Calculated properties

| crystal | space group | functional | result | expt. |
|---|---|---|---|---|
| ScPuBr5 | P2_1/m | r²SCAN+rVV10 | total magnetic moment per atom 0.86 μB/atom | - |
| SrCuSbTe3 | P2_1/m | HSE06 | calculated VBM–CBM gap 1.07 eV | - |
| In7Cr9S24 | Cm | HSE06 | calculated VBM–CBM gap 1.48 eV | - |
| NiMnCr2O6 | R3 | HSE06 | calculated smallest direct gap 2.99 eV | - |
| C4H4N6S4Zn | P2_12_12_1 | r²SCAN+rVV10 | electron DOS mass mde 4.1 m_e; effective density of states in the conduction band at 300 K 2.1e+20 cm^-3; CB1–CB2 separation 0.00 eV; effective mass (holes) 14 m_e; hole DOS mass mdh 12 m_e; effective density of states at the valence band edge at 300 K 9.9e+20 cm^-3 | - |
| SrCa5P4 | C2/m | r²SCAN+rVV10 | Vzz at the Sr nucleus 8.88 ×10²¹ V/m²; electric field gradient asymmetry η at the strontium nucleus 0.41; unsigned quadrupole coupling constant (QCC) of Sr 65.5 MHz; highest pure quadrupole resonance frequency of strontium 10.8 MHz | - |
| Na3PaNp2Te6 | C2/m | r²SCAN+rVV10 | Pa magnetic moment 1.42 μ_B; Np magnetic moment 3.92 μ_B | - |
| Hf6Al7 | R-3m | r2SCAN | hafnium 5d density of states at the Fermi energy per eV per hafnium atom 0.65; aluminum 3p density of states at the Fermi energy per eV per aluminum atom 0.082 | - |
| Li2HgPuCl8 | P2/m | r²SCAN+rVV10 | energy above the convex hull 40 meV atom⁻¹; cohesive energy Ec 3.29 eV per atom; density 4.24 g/cm3; heat of formation with spin-orbit effects included -1.784 eV per atom | - |
| BaP4O11 | P2_1/c | HSE06 | calculated VBM–CBM gap 7.15 eV | - |
| MnSO4 | Cmcm | r²SCAN+U | maximum sphere-projected spin moment 4.24 μ_B; splitting between spin-up and spin-down bands averaged over the top 1 eV of filled states 0.011 eV; average spin splitting within 1 eV above the conduction band minimum 0.010 eV; altermagnetic stabilisation energy, min E_other − min EAM 0.7 meV per magnetic atom | ordered moment 4.8 μB (orthorhombic, for Mn, 4.2 K) |
| alpha-Ni2P2O7 | P21/c | r²SCAN+U | elastic tensor component C11 265 GPa; elastic tensor component C12 114 GPa; elastic tensor component C13 87.6 GPa; elastic tensor component C22 225 GPa; elastic tensor component C23 84.2 GPa; elastic tensor component C33 198 GPa | - |